Q: What does PET-MAD-S 1.6 (machine-learned potential) give for beta-HgS?
A: The formation enthalpy is -0.23 eV/atom.
Experimentally, it has a formation enthalpy of -54 kJ/mol, or -0.28 eV/atom (β, cubic).

Q: What does DFT (LDA) give for a (010)-oriented Hf4ZnSn surface in C2/m (5.4 Å film)?
A: The γ_surf is 2.28 J m⁻².

Q: What does DFT (PBE) give for W in Im-3m?
A: The density of states within about 0.4 eV of the Fermi energy is 0.478 states/eV per atom.

Q: What does DFT (PBEsol) give for a neutral N vacancy (site 3 of 4) in Sc7AlN8 in C2/m (32-atom cell)?
A: The average outward displacement of the defect's nearest neighbors is 0.072 Å and the maximum host-atom displacement is 0.083 Å.

Q: What does WC give for a (001)-oriented NiSi surface in Pmmn (9.4 Å film) (remark: doubtful: it includes the strain energy of another functional's geometry)?
A: The γ_surf is 1.73 J m⁻².

Task: estimate the DFT (r2SCAN) result for a (11-20)-oriented PdAuCuSn2 surface in P3m1 (4.4 Å film).
Answer: mean distance to the closest neighbouring atom 2.667 Å, film thickness t from the outermost nuclear positions 2.737 Å and separation of the closest pair of atoms 2.627 Å

Task: estimate the DFT (PBE) result for a (010)-oriented YSc2In2N5 surface in Imm2 (4.7 Å film).
Answer: valence band maximum below the vacuum level 3.85 eV

Q: What does PET-OMAD-S (machine-learned potential) give for a (010)-oriented Ir3Rh surface in C2/m (6.8 Å film)?
A: The γ_surf is 3.05 J m⁻².

Task: estimate the DFT (LDA) result for Zn6Se2STe3 in P31m.
Answer: electron effective mass 0.10 m_0

Task: estimate the r²SCAN+D3(BJ) result for a sheet of In2TeSe in C2/m (1 layer).
Answer: formation enthalpy -0.40 eV/atom

Q: What does DFT (PBEsol) give for the (100) surface of HfZrN2 in Pmmn (9.4 Å film)?
A: The γ_surf is 2.82 J m⁻².

Task: estimate the DFT (r2SCAN) result for a (100)-oriented ScAu2 surface in I4/mmm (3.5 Å film) (remark: doubtful: it includes the strain energy of another functional's geometry).
Answer: γ_surf 1.59 J m⁻²

Task: estimate the PBE+rVV10L result for a sheet of AlCl3 in C2/m (1 layer).
Answer: valence band maximum below the vacuum level 7.89 eV

Q: What does revPBE+D3(BJ) give for a sheet of InGaSe2 in R3m (1 layer) (remark: doubtful)?
A: The valence band maximum below the vacuum level is 5.78 eV.

Task: estimate the DFT (PBE) result for a (001)-oriented TiCoSi surface in Pnma (6.9 Å film).
Answer: γ_surf 2.67 J m⁻²

Q: What does DFT (PBEsol) give for GaAs in R-3m?
A: The calculated energy gap between occupied and unoccupied states is 0.137 eV.

Task: estimate the PW91 result for a (010)-oriented IrPd3 surface in P21/m (7.7 Å film).
Answer: work function Φ 5.22 eV

Task: estimate the DFT (PBE) result for a (001)-oriented marcasite-type CuSe2 surface (9.5 Å film).
Answer: density of states within about 0.2 eV of the Fermi energy 0.594 states/eV per atom

Q: What does DFT (LDA) give for a (11-20)-oriented GaAlN2 surface in P3m1 (7.9 Å film) (remark: doubtful: it includes the strain energy of another functional's geometry)?
A: The γ_surf is 2.21 J m⁻².

Task: estimate the DFT (PBE) result for an O atom occupying a N lattice site (O_N) in Ca2NH in P-3m1 (1 in 9).
Answer: calculated max. energy gap near EF 1.633 eV and calculated energy gap between occupied and unoccupied states 0.000 eV

Task: estimate the DFT (PBE) result for a F atom occupying an O lattice site (F_O) (site 2 of 3) in Li5TaO5 in C2/m (20% F) (remark: doubtful: the moment doesn't fit the electron count, so bands are partly filled on this k-mesh).
Answer: calculated max. energy gap near EF 3.720 eV and calculated energy gap between occupied and unoccupied states 0.000 eV

Task: estimate the PET-OMat-S (machine-learned potential) result for a neutral Na antisite on the Zn site (Na_Zn) in Na2ZnTaO4 in P-6m2 (32-atom cell, from the pure elements).
Answer: E_f -1.57 eV

Q: What does LAK give for Ge substituting for Ga in GaAl3N4 in P3m1 (1 in 4)?
A: The ΔE_sub is 3.47 eV.

Q: What does SevenNet-l3i5 (machine-learned potential) give for Li2ZnCl4 in Fd-3m?
A: The formation enthalpy is -1.56 eV/atom.